Simulation summary

DFT (PBE) run on La4CdOS6 (P63mc) finished: lowest Γ-point phonon frequency excluding acoustic modes (imaginary reported as negative) = 34.62 cm-1
DFT (PBE) run on Zr₃Si₃N₈ (Imm2) finished: lowest Γ-point phonon frequency excluding acoustic modes (imaginary reported as negative) = -74.74 cm-1, ⟨ε_∞⟩ = 7.849, isotropically averaged refractive index n(λ → ∞) = 2.801
MEAM (force field) run on Co3Al4 (C2/m) (remark: doubtful: it relaxed to a cell whose proportions differ from the given one's by over 8%) finished: lowest Γ-point phonon frequency excluding acoustic modes (imaginary reported as negative) = 164.8 cm-1
PET-OMAD-S (machine-learned potential) run on ZnInGe (F-43m) finished: lowest Γ-point phonon frequency excluding acoustic modes (imaginary reported as negative) = 83.43 cm-1
SevenNet-l3i5 (machine-learned potential) run on CaBe₂CS (P3m1), +3.6% biaxial (0001) strain at constant perpendicular cell length finished: lowest Γ-point phonon frequency excluding acoustic modes (imaginary reported as negative) = 151.8 cm-1
SevenNet-l3i5 (machine-learned potential) run on La₄FeCo₃Si₄ (I-42m) finished: lowest Γ-point phonon frequency excluding acoustic modes (imaginary reported as negative) = 77.98 cm-1
MACE-MPA-0 (machine-learned potential) run on AgCo₅Sn₂ (Pm) finished: lowest Γ-point phonon frequency excluding acoustic modes (imaginary reported as negative) = 68.02 cm-1
SevenNet-0 (machine-learned potential) run on AgAu₂Bi (F-43m) finished: lowest Γ-point phonon frequency excluding acoustic modes (imaginary reported as negative) = 45.04 cm-1
DFT (PBEsol) run on SnSiC₂ (R3m), +2.4% biaxial (0001) strain at constant perpendicular cell length finished: lowest Γ-point phonon frequency excluding acoustic modes (imaginary reported as negative) = 168.7 cm-1
DFT (PBEsol) run on ScMg2Se3F (P-6m2), -3% biaxial strain in the (0001) plane finished: lowest Γ-point phonon frequency excluding acoustic modes (imaginary reported as negative) = 93.32 cm-1
DFT (PBEsol) run on B₂NP (P3m1), under uniaxial strain of +0.5% in the [1-100] direction finished: lowest Γ-point phonon frequency excluding acoustic modes (imaginary reported as negative) = 265.5 cm-1
PET-OMat-S (machine-learned potential) run on InGaPAs (P-4m2), -3.6% biaxial (110) strain at constant perpendicular cell length finished: lowest Γ-point phonon frequency excluding acoustic modes (imaginary reported as negative) = 44.26 cm-1
DFT (PBEsol) run on Ag₂WO₄ (Fd-3m), same cell size and shape as Na₂WO₄ finished: lowest Γ-point phonon frequency excluding acoustic modes (imaginary reported as negative) = 32.73 cm-1
DFT (PBEsol) run on SiZrO4 (Cmmm) finished: lowest Γ-point phonon frequency excluding acoustic modes (imaginary reported as negative) = 118.0 cm-1
DFT (PBE) run on InAlO₃ (R-3c), same cell size and shape as LaAlO₃ finished: lowest Γ-point phonon frequency excluding acoustic modes (imaginary reported as negative) = -138.3 cm-1
PET-OMat-S (machine-learned potential) run on Sr₄Pb₃ (I-43d) finished: lowest Γ-point phonon frequency excluding acoustic modes (imaginary reported as negative) = 26.03 cm-1